Calculations on tetragonal AlAsO$_4$ in P$\bar{4}$2$_1$m, no. 113 with hybrid DFT (HSE06) yield a calculated min. direct gap of 3.45 eV.